Calculated properties

| formula | space group | case | functional | remark | result |
|---|---|---|---|---|---|
| Cu2In2Sb | C2/m | (010) surface, 11.5 Å film | BEEF-vdW | doubtful: it includes the strain energy of another functional's geometry | γ_surf 0.6 J/m^2 |
| rhombohedral Co2Cu3Al2 | No. 160 | (11-20) facet, 5.2-Å-thick slab | GGA-PBEsol | - | γ_surf 1.7 J/m^2 |
| Ni6Sn4InBi | Amm2 | - | r²SCAN | - | density of states within about 0.4 eV of the Fermi energy 0.493 states/eV per atom |
| orthorhombic Ca3Al2Si2 | No. 71 | (100) facet, 10.2-Å-thick slab | BLYP | - | E_vac − EF 3.0 eV |
| tetragonal Nb2CrPt9 | No. 123 | - | GGA-PBEsol | - | density of states within about 0.4 eV of the Fermi energy 0.657 states/eV per atom; spin polarisation of the electronic states near the Fermi level 36.13 %; highest spin moment of any atom 3.357 μB |
| Ir5Al6 | C2/m | - | HISS | - | density of states within about 0.4 eV of the Fermi energy 0.184 states/eV per atom |
| orthorhombic VRh5 | No. 65 | (010) facet, 22.5-Å-thick slab | LDA (VWN) | - | density of states within about 0.2 eV of the Fermi energy 0.920 states/eV per atom |
| rhombohedral Nb3WPt2Al6 | No. 160 | - | MACE-MPA-0 (machine-learned potential) | - | G_VRH 79.62 GPa; Young's modulus (Voigt–Reuss–Hill average) 207.3 GPa; maximum zone-centre phonon frequency ω_max of the modelled cell 391.6 cm-1; formation energy referenced to the R-3m phases of W2PtAl3 and Nb2PtAl3 3.161 meV per atom; VRH Poisson's ratio 0.302; polycrystalline longitudinal elastic wave velocity vl 5.534 km s⁻¹ |
| monoclinic Ga2Al5N7 | No. 12 | substitutional oxygen impurity at the nitrogen site (next to 5 Al and 1 Ga), 3.57% O substitution | GGA-PBEsol | - | computed widest band gap in the vicinity of the Fermi level 2.799 eV; computed energy gap between occupied and unoccupied states 0.000 eV |
| YPdBC | P4/nmm | (100) surface, 5.6 Å film | r²SCAN | - | E_vac − EF 3.8 eV |
| orthorhombic ScAgSnS4 | No. 74 | - | MACE-MPA-0+D3(BJ) (machine-learned potential) | - | G_VRH 20.45 GPa; Young's modulus (Voigt–Reuss–Hill average) 56.30 GPa; VRH Poisson's ratio 0.377; polycrystalline longitudinal elastic wave velocity vl 4.865 km s⁻¹; speed of sound (shear waves, polycrystal) 2.165 km s⁻¹; Debye temperature ΘD from the average sound velocity 260.6 K |
| HfTiSi4 | Pmma | neutral H interstitial, 48-atom cell | r²SCAN+D3(BJ)-ATM | - | density of states within about 0.4 eV of the Fermi energy 0.271 states/eV per atom |
| triclinic ZnFePO5 | No. 2 | neutral vacancy on the iron sublattice (site 1 of 2), 32-atom supercell | MS-B86bl | - | total spin magnetic moment of the cell 6 μB; highest spin moment of any atom 3.104 μB |
| Sc3Ru3Ge2Si | P-62m | neutral H interstitial, 27-atom cell | r²SCAN+rVV10 | - | density of states within about 0.4 eV of the Fermi energy 0.304 states/eV per atom |
| tetragonal Ga4AlSb5 | No. 119 | - | GGA-PBEsol | - | frequency of the lowest Γ-point optical mode (negative values denote imaginary frequencies) 43.51 cm-1 |
| monoclinic Cu3Ga3Se2Te4 | No. 5 | substitutional nickel impurity at the copper site (site 3 of 3), 16.7% Ni substitution | HSE | - | a-axis length 35.59 Å; unit-cell edge length b 5.952 Å; cell length c 5.911 Å; doped-site bond distance d_avg, averaged over the 4 nearest neighbours 2.546 Å; per-atom volume change ΔV/V0 -0.109 % |